Simulation summary

Crystal & Case & Method & Remark & Result \\
\hline
bare W(100) & one impact of a neutral 15 eV He atom, incident along the normal, on a line that passes 0.77 Å from W at the top and 1.23 Å from W 1.5 Å below the top, slab at 0 K, depths below the host's highest atom, negative above it & r2SCAN molecular dynamics & one trajectory, not a mean & depth of the projectile (at 0.5 fs) -3.42 Å; depth of the projectile (at 2.9 fs) -2.77 Å; depth of the projectile (at 5.3 fs) -2.12 Å; depth of the projectile (at 7.8 fs) -1.47 Å; depth of the projectile (at 11.1 fs) -0.79 Å; depth of the projectile (at 14.1 fs) -0.67 Å \\
(2×1)-reconstructed silicon (100) surface with one bromine atom bonded to each dimer atom & one impact of a neutral 35 eV Ar atom, incident along the normal, aimed at a point 0.1 Å from the highest Si atom, on a line that passes 0.77 Å from Br 2.1 Å above the top and 0.10 Å from Si at the top, slab at 0 K, depths below the host's highest atom, negative above it & r2SCAN molecular dynamics & one trajectory, not a mean & depth of the projectile (at 32.4 fs) -2.93 Å; depth of the projectile (at 41 fs) -2.85 Å; depth of the projectile (at 69.5 fs) -3.53 Å; depth of the projectile (at 82.8 fs) -4.03 Å; depth of the projectile (at 95.6 fs) -4.51 Å; depth of the projectile (at 122.6 fs) -5.53 Å \\